DFT results

aqueous conversion of [Ge(C3H2O4)2(H2O)2] (octahedral, singlet, ligand bound by 4 carboxyl O) to [Ge(C3H2O4)(C3H3O4)(OH)(H2O)2] (octahedral, singlet, ligand bound by 3 carboxyl O, protonated at carboxyl O), balanced by liquid water; ligand, in any protonation state: malonate
functional: LC-ωPBE-D3(BJ)/SMD//B3LYP-D4 with no outer waters
remark: not checked against measurements
change in standard Gibbs free energy at 25 °C: 11.5 kJ mol⁻¹

amorphous In-Ga-Zn oxide (In:Ga:Zn = 3:2:1), Ga atom (bonded to 4 O; 3.37 Å from the defect) at an O vacancy (charge +2; the missing O was bonded to 2 In and 1 Ga; nearest metals In at 2.2 Å, Ga at 2.3 Å, In at 2.6 Å, In at 3.0 Å and Ga at 3.4 Å)
functional: HSE06 on r2SCAN geometries
remark: such values missed their lab check; a learned potential made the glass
⁷¹Ga quadrupole coupling constant (C_Q): 16.4 MHz

arsenic-doped 4H-SiC (P6_3mc) containing 3.0×10²¹ cm⁻³ of substitutional As_C (6.25% of that sublattice), periodic neutral impurity centers of 3m symmetry, hexagonal site with a first shell of 4 Si, pristine r2SCAN lattice vectors, non-SOC calculation
functional: TASK on r2SCAN geometries
remark: not checked against measurements; another form is close in energy, and other methods may prefer it; its carriers are neither clearly free nor bound; the valence band edge is ill-defined
calculated mean energy of the second-lowest impurity band in the gap (above the valence band edge): 2.33 eV
calculated bottom of the second-lowest impurity band in the gap (above the valence band edge): 1.19 eV
calculated top of the second-lowest impurity band in the gap (above the valence band edge): 2.92 eV
filling of the second-lowest impurity band in the gap: 50 %
share on As of the second-lowest impurity band in the gap: 9 %
share on As's neighbors of the second-lowest impurity band in the gap: 32 %

a free-standing (001) film of 6 cation layers cut from polar orthorhombic (Pca21) ZrO2, polar axis c, with 2 × (F⁻ added on the positive face and O replaced by F on the negative face) per 27 Å² cell, faces named by its polarization as cut
functional: PBEsol on r2SCAN+rVV10 geometries
remark: not checked against measurements
bulk energy of the parent phase with respect to monoclinic P21/c bulk: 52.3 meV per cation

atomic Ir overlayer on Si-terminated IrSi(011), with axes b < a < c, 1.57 nm² surface supercell
functional: optB88-vdW//rev-vdW-DF2
remark: not checked against measurements; the surface itself rearranges; lies above a mixture of thinner and denser layers in rev-vdW-DF2
mean formation energy per adsorbate at 2.5 per nm², against Ir(s): 1.01 eV
mean formation energy per adsorbate at 5.1 per nm², against Ir(s): 0.91 eV
mean formation energy per adsorbate at 7.6 per nm², against Ir(s): 0.82 eV

α-cristobalite SiO2(101) terminated by 4.9 non-geminal single silanol groups per nm², reaction O-Ta(NMe2)4* + H2O → O-Ta(NMe2)3(OH)* + HNMe2 (co-reactant's ligand exchange; following O-H* + Ta(NMe2)5 → O-Ta(NMe2)4* + HNMe2; the grafted Ta is bonded to one O of the surface), surface cell area 1.63 nm²
functional: transition-state theory on ωB97M-V//r2SCAN+rVV10
remark: r2SCAN+rVV10 missed its lab check on barriers
log10 k (s⁻¹) for barrier crossing from the adsorbed state, 400 °C: 10.4

outward diffusion of H at the Ni-terminated δ-Ni2Si(100) surface, axes b < a < c, 1.9 H atoms/nm², from its most stable site 2.15 to 4.3 Å deep to that up to 2.15 Å deep
functional: BEEF-vdW on rescaled rev-vdW-DF2 geometries
remark: not checked against measurements
effective barrier for the overall process, ZPE not included: 0.29 eV

dissociation of adsorbed CCHCHCHC into adsorbed CCHCCHC and H on Ru(0001)
functional: rev-vdW-DF2
remark: this method missed its lab check
intrinsic activation energy of the surface step, from the adsorbed reactant: 1.16 eV

gas-phase reaction Sn(OiPr)4 → Sn(OiPr)3 + OiPr
functional: ωB97M(2)//PBE0-D3(BJ)
remark: not checked against measurements
bond dissociation energy at 298 K (as an enthalpy): 332.3 kJ mol⁻¹

bare α-Al2O3 (0001) substrate, surface Al atom (bonded to 3 O, and to C of the adsorbate; 0.7 Å above the adsorbate-free surface's top heavy atom) beside reacted SiHMe3 (split into C2H7Si (on Al and O) and CH3 (on Al)), surface coverage 0.73 nm⁻²
functional: r2SCAN on r2SCAN+rVV10 geometries
remark: other products may be lower
Al Bader charge (ground state): 2.43 e
Bader charge on Al in the core-hole state, including the charge of the hole: 2.78 e

gaseous (allyl)(cyclopentadienyl)palladium (PdCp(allyl)), Pd atom (bonded to 8 C), free molecule
functional: r2SCAN+rVV10
smallest bond length d(Pd–C): 2.06 Å
largest bonded Pd–C distance: 2.42 Å

CNH adsorbed on Si-terminated HfSi(210) (axes b < c < a)
functional: optB88-vdW//rev-vdW-DF2
remark: the same calculation in rev-vdW-DF2 missed its lab check
E_form (ref. CH4(g), NH3(g), H2(g)): 1.55 eV

indium gallium oxide (amorphous, 1 In per 5 Ga), Ga atom (neighbours O at 1.87, 1.91, 2.00 and 2.09 Å; H at 1.59 Å; nearest metal Ga at 3.01 Å; 1.59 Å from the defect) at an O vacancy holding two H (charge 0; as two H on metals; the missing O was bonded to 1 In and 3 Ga; nearest metals Ga at 2.1 Å, Ga at 2.1 Å, In at 2.3 Å, Ga at 2.8 Å and In at 3.5 Å)
functional: LAK ΔSCF on r2SCAN geometries
remark: not checked against measurements; a learned potential made the glass
Ga 2p BE shift vs. mean Ga BE of the defect-free film: -0.46 eV

MgO [Fm-3m], B on Mg's site next to F on O's site, in its lowest form at each charge
functional: HSE06 hybrid DFT
remark: the supercell may bias an open shell's anisotropy; not checked against measurements
lower bound over defect orientations of the formation energy change per unit tensile biaxial strain in the (001) plane, charge +1, Fermi level at VBM: -74 meV/%
biaxial strain coefficient of the defect formation energy ((001) plane, tensile positive), highest value over all orientations, charge state +1, Fermi energy at the valence-band edge: -28 meV/%
lowest slope of formation energy vs. tensile strain among defect orientations, uniaxial stress along [110], charge +1, Fermi level at the valence band maximum: -68 meV/%
max ∂E_form/∂ε for [110] uniaxial stress, tension positive, maximum taken over orientations, charge state q = +1, εF = VBM: 15 meV/%

pristine cobalt (0001) substrate, Cl atom (bonded to 3 Co of the surface; one of 2 alike) of reacted Cl2 (split into 2 × Cl (on Co)), surface coverage 1.19 nm⁻²
functional: r2SCAN on r2SCAN+rVV10 geometries
remark: other products may be lower
Cl Bader charge (ground state): -0.54 e
Bader charge on Cl in the core-hole state, including the charge of the hole: -0.04 e
Bader electron gain ΔN of the adsorbate in response to core ionization (overestimates the transferred charge): 0.53

3C-CSi [F-43m, cubic], Ru diffusing interstitially, path: the lowest for long-range travel, charge +2
functional: r2SCAN meta-GGA
remark: not checked against measurements
migration barrier Em: 3.15 eV